Within r2SCAN meta-GGA, K3AgF4 (I4/mmm) is found to have a volume of 18 Å³/atom.
V12MnGe3 (Pmmm) was studied in r2SCAN meta-GGA, where its electrons per atom (filled shells, Ge 4p) equals 3.3 and its band centre from the Fermi level (filled shells, Ge 4p) equals -3.74 eV.
Within r2SCAN meta-GGA, AgIn2Ga2 (Ibam) is found to have a width of hyperbolic range of 0.00 eV and a mean interband ε2 from 800 to 2500 nm of 63.
Within r2SCAN meta-GGA, SrCrSeO6 (C2) is found to have a mean spins with what they induce (Cr) of 2 μB.
Within r2SCAN+rVV10, Pt2SbTe3 (P-3m1) is found to have a plasma frequency of 4.67 eV, a rms Fermi velocity of 8.07 ×10⁵ m/s, a resistivity times mean free path of 19.5 ×10⁻¹⁶ Ω m², a lowest plasma frequency of 3.84 eV, a highest plasma frequency of 5.04 eV and a resistivity times mean free path along best axis of 17.1 ×10⁻¹⁶ Ω m².
Sc5CSe4 (I4/m) was studied in r2SCAN meta-GGA, where its field gradient Vzz (C) equals 2.05 ×10²¹ V/m², its field gradient's asymmetry (C) equals 0.00, its field gradient Vzz (Se) equals 2.99 ×10²¹ V/m² and its field gradient's asymmetry (Se) equals 0.23.
Within r2SCAN meta-GGA, Pr2Cr3Co14 (R-3m) is found to have a resistivity times mean free path along worst axis of 23.3 ×10⁻¹⁶ Ω m² and a spin polarisation of current of 42 %.
Within r2SCAN with spin–orbit coupling, Fr5O6At (C2/m) is found to have a r2SCAN gap with the coupling of 1.36 eV.